Simulation summary

1. tetragonal rutile SnO₂: HSE computed bandgap 2.8 eV; vs experiment: band gap = 3.5 eV (rutile)
2. Ga₄GeSb₂Te in I4̄2m, #121: DD-RSH-CAM with spin-orbit coupling computed bandgap 0.7 eV
3. ZrFe₃ in R3̄m, #166: r²SCAN computed bandgap 0.0 eV
4. NaInSe2 in R-3m: HSE computed bandgap 1.8 eV
5. HgCd₂O₃ in C2/m, #12: HSE computed bandgap 1.4 eV
6. MgCdTe₂ in I4̄2d, #122: HSE computed bandgap 2.5 eV
7. Li₂SiO₃ in Cmc2₁, #36: GW (G0W0 from r²SCAN) computed bandgap 9.0 eV
8. Sc₄Co₃Ru in P4/mmm, #123: r²SCAN computed bandgap 0.0 eV